First-principles data

monoclinic Ga2S3 (space group Cc), Br substituting for S (site 3 of 3), 1 in 18 | PW91 (remark: doubtful: it includes the strain energy of another functional's geometry) | substitutional energy 0.86 eV
cubic zirconium nitride, lead incorporated on the zirconium sublattice (PbZr), substitution level 1/16 | r2SCAN (remark: doubtful: it includes the strain energy of another functional's geometry) | substitutional energy 6.90 eV
cuprostibite (dicopper antimonide), silver incorporated on the copper sublattice (AgCu) (12-fold site), 1-in-16 doping, with -1.5% equibiaxial strain parallel to (001) | PBE | substitutional energy 0.45 eV
BaSrHfTiO6 (space group I-4), Sb substituting for Ti, 1 in 4 | PBEsol | substitutional energy 6.11 eV
InGaAl₃N₅ (space group R3m, No. 160), zinc incorporated on the indium sublattice (ZnIn), substitution level 1/4 | SevenNet-0 (machine-learned potential) | substitutional energy -0.02 eV
ordered Ge₀.₄Si₀.₆ (space group P1̄, No. 2), arsenic incorporated on the silicon sublattice (AsSi) (next to 3 Ge and 1 Si), substitution level 1/18 | PBEsol | substitutional energy 0.51 eV
Lu₄P₂S₃ (space group P6̄m2, No. 187), germanium incorporated on the phosphorus sublattice (GeP) (site 2 of 2), substitution level 1/6 | PBE | substitutional energy 1.18 eV
Nb2AlC MAX phase (space group P63/mmc), Si substituting for Al, under -0.75% of biaxial strain in the (0001) plane (on the ordered crystal's own axes), 1 in 8 | MACE-MPA-0 (machine-learned potential) | substitutional energy 0.16 eV
ordered Ta₀.₅Nb₀.₅Ru₃ (space group P4/mmm, No. 123), palladium incorporated on the ruthenium sublattice (PdRu) (next to 8 Ru and 4 Ta), substitution level 1/24 | r2SCAN | substitutional energy -0.39 eV
WMoS2Se2 (space group P-6m2), Cr substituting for Mo, 1 in 4 | LAK (remark: doubtful: it includes the strain energy of another functional's geometry) | substitutional energy 1.75 eV
ordered AlP₀.₅As₀.₅ (space group R3m, No. 160), lead incorporated on the aluminum sublattice (PbAl) (next to 3 As and 1 P), in-plane biaxial strain of +0.5%, (0001) orientation (pseudocubic {111}), 1-in-14 substitution | PBE+D3 | substitutional energy 2.38 eV
rock-salt ScN (space group Fm-3m), V substituting for Sc, 1 in 16 | PET-OMat-S (machine-learned potential) | substitutional energy 2.14 eV
ScMnO3 (space group P63cm), Zr substituting for Sc (site 1 of 2), 1 in 6 | PBEsol | substitutional energy 0.25 eV
ordered Ge₀.₅Si₀.₅O₂ (space group Cmmm, No. 65), aluminum incorporated on the silicon sublattice (AlSi), substitution level 1/4 | LDA (remark: doubtful: it includes the strain energy of another functional's geometry) | substitutional energy 0.86 eV
MgCu₄Sn (space group F4̄3m, No. 216), bismuth incorporated on the tin sublattice (BiSn), substitution level 1/4 | SevenNet-l3i5 (machine-learned potential) | substitutional energy 0.49 eV
NaTlO₂ (space group R3̄m, No. 166), chlorine incorporated on the oxygen sublattice (ClO), substitution level 1/14 | r2SCAN | substitutional energy 1.16 eV
Hf2CN (space group P4/mmm), Cl substituting for N, 1 in 8 | SevenNet-l3i5 (machine-learned potential) | substitutional energy 3.10 eV
hexagonal gallium(II) sulfide, phosphorus incorporated on the sulfur sublattice (PS), substitution level 1/16 | SevenNet-0+D3(BJ) (machine-learned potential) | substitutional energy 1.48 eV
BaPtSi₃ (space group I4mm, No. 107), iron incorporated on the platinum sublattice (FePt), substitution level 1/5 | r2SCAN (remark: doubtful: it includes the strain energy of another functional's geometry) | substitutional energy 2.77 eV
tetragonal tin monoxide, copper incorporated on the tin sublattice (CuSn), 1-in-16 doping, with -0.75% equibiaxial strain parallel to (001) | vdW-DF-C09 (remark: doubtful: it includes the strain energy of another functional's geometry) | substitutional energy 2.28 eV
indium antimonide, cadmium incorporated on the indium sublattice (CdIn), substitution level 1/16 | PET-OMat-S (machine-learned potential) | substitutional energy 0.35 eV
MnPTe₃, beryllium incorporated on the phosphorus sublattice (BeP) in a sheet, substitution level 1/6 | PBE | substitutional energy -1.27 eV
Y4P2S3 (space group P-6m2), F substituting for S, 1 in 9 | SevenNet-0 (machine-learned potential) | substitutional energy -3.32 eV
ZrTi2N3 (space group C2/m), Nb substituting for Zr, 1 in 5 | PBE | substitutional energy 1.12 eV
TaMoCo₆ (space group P4/mmm, No. 123), scandium incorporated on the tantalum sublattice (ScTa), substitution level 1/4 | PET-MAD-S 1.6 (machine-learned potential) | substitutional energy 0.48 eV
Nb2WMoS8 (space group Pmm2), In substituting for Nb (site 2 of 2), 1 in 4 | optB88-vdW | substitutional energy 4.31 eV
InGaScSb3 (space group I4mm), Hg substituting for In, 1 in 5 | LDA (remark: doubtful: it includes the strain energy of another functional's geometry) | substitutional energy 0.36 eV
AuAg₃ (space group P6₃/mmc, No. 194), palladium incorporated on the gold sublattice (PdAu), substitution level 1/6 | PBEsol (remark: doubtful) | substitutional energy 0.05 eV
ordered Hf₀.₂₅Zr₀.₇₅O₂ (space group Amm2, No. 38), scandium incorporated on the zirconium sublattice (ScZr) (site 1 of 2), substitution level 1/6 | AM05 (remark: doubtful: it includes the strain energy of another functional's geometry) | substitutional energy 2.70 eV
Ta₅NbN₆ (space group Cm, No. 8), zirconium incorporated on the tantalum sublattice (ZrTa) (site 4 of 4), substitution level 1/10 | r²SCAN+rVV10 | substitutional energy -1.22 eV
1T-chromium ditelluride, bromine incorporated on the tellurium sublattice (BrTe), substitution level 1/18 | rev-vdW-DF2 | substitutional energy -0.86 eV
NaAlGe (space group P4/nmm), Cu substituting for Ge, 1 in 8 | LDA (remark: doubtful: it includes the strain energy of another functional's geometry) | substitutional energy 0.95 eV